Calculations on SnMnSr [P4/nmm, No. 129] with HSEsol yield a net magnetization of 0.00 μB per atom. With r²SCAN, we obtain for CuPdCo4 [P-6, No. 174] (under uniaxial strain of +1.6% in the [11-20] direction, other dimensions fixed) a net magnetization of 1.29 μB per atom. With HSE, we obtain for α-Fe2O3 a net magnetization of 2.00 μB per atom. Experimentally, it has a saturation moment per atom of 0.002 μB (α (hematite), in a saturating field, along perpendicular to [111], weak ferromagnetic moment of canted antiferromagnet). Calculations on CoRu3Mn [I4mm, No. 107] (lattice fixed to that of MnFe3Co) with r²SCAN yield a net magnetization of 1.11 μB per atom. Calculations on Mn2BaGe2 [I4/mmm, No. 139] ((001) in-plane biaxial strain of +2%) with DFT-LDA yield a net magnetization of 0.77 μB per atom. With GGA-PBEsol, we obtain for CoMn4Ge [Cmmm, No. 65] (remark: doubtful) a net magnetization of 0.27 μB per atom. Calculations on SmTeF [P4/nmm, No. 129] with PBEsol+SOC yield a net magnetization of 1.75 μB per atom. With rMS-RPBEl, we obtain for HfFePd6 [P4/mmm] (-2.4% biaxial strain in the (001) plane) a net magnetization of 0.54 μB per atom. With HSE, we obtain for Al2IrDy [Cmcm, No. 63] (remark: not the ground state) a net magnetization of 1.35 μB per atom. Calculations on FeRu5Sn6 [C2/m] with AM05 yield a net magnetization of 0.37 μB per atom. With HSE, we obtain for CrAgP2S6 [P2/c, No. 13] (under uniaxial strain of +2.4% in the [001] direction, other dimensions fixed) (remark: not the ground state) a net magnetization of 0.30 μB per atom. With r²SCAN, we obtain for La2CoPtO6 [P21/c] (spins ferromagnetic) a net magnetization of 0.30 μB per atom. Calculations on Co4Mn3 [I4mm, No. 107] with MS1 yield a net magnetization of 2.56 μB per atom. With HSE, we obtain for FeLaC2 [Cc, No. 9] a net magnetization of 0.37 μB per atom. With GGA-PBEsol, we obtain for VGdO4 [P2/c, No. 13] (lattice fixed to that of GdTaO4) a net magnetization of 1.17 μB per atom. Calculations on NbRuCo4 [F-43m] (+1.5% biaxial strain in the (111) plane, other dimensions held) with rSCAN yield a net magnetization of 1.23 μB per atom.